crystal	space group	case	theory	result
Ti<sub>4</sub>Nb<sub>3</sub>	P2<sub>1</sub>/m	-	DFT (r2SCAN)	lattice constant a 7.316 Å; b 4.507 Å; c 8.099 Å
GaAlAs<sub>2</sub>	Pm	-	DFT (r2SCAN)	lattice constant a 6.946 Å; b 4.013 Å; c 9.825 Å
NbSe<sub>2</sub>	P6<sub>3</sub>/mmc	point defect W<sub>Nb</sub> (site 1 of 2), 6.25% W doping	r2SCAN+rVV10	lattice constant a 3.470 Å; c 25.11 Å; average nearest-neighbor distance at the 6-coordinate dopant site 2.562 Å; per-atom volume change ΔV/V<sub>0</sub> -0.394 %
Ti<sub>4</sub>AlN<sub>3</sub>	P6<sub>3</sub>/mmc	point defect Mn<sub>Ti</sub> (3-fold site), 4.17% Mn doping	DFT (PBEsol)	lattice constant a 2.960 Å; c 23.17 Å; average nearest-neighbor distance at the 3-coordinate dopant site 2.004 Å; per-atom volume change ΔV/V<sub>0</sub> -0.711 %
SnGeSi<sub>4</sub>	P3m1	point defect P<sub>Si</sub> (site 6 of 8), 4.17% P doping	DFT (r2SCAN)	lattice constant a 4.014 Å; c 19.56 Å; average nearest-neighbor distance at the 4-coordinate dopant site 2.488 Å; per-atom volume change ΔV/V<sub>0</sub> -0.163 %
Ta<sub>4</sub>SnC<sub>2</sub>As	P-6m2	point defect Hf<sub>Ta</sub> (site 1 of 2), substitution level 1/16	DFT (r2SCAN)	lattice constant a 3.304 Å; c 12.72 Å; average nearest-neighbor distance at the 3-coordinate dopant site 2.270 Å; per-atom volume change ΔV/V<sub>0</sub> 0.567 %
Y2CuSe	R-3m	Hf substituting for Y, 1 in 14	DFT (r2SCAN)	lattice constant a 3.895 Å; c 21.29 Å; average nearest-neighbor distance at the 6-coordinate dopant site 2.628 Å; per-atom volume change ΔV/V<sub>0</sub> -2.050 %
Nb3W	P4/mmm	-	DFT (r2SCAN)	lattice constant a 4.617 Å; c 3.253 Å; volumetric mass density 11.08 g/cc; average nearest-neighbour interatomic distance 2.824 Å; average distance from W to its 8 nearest neighbors 2.824 Å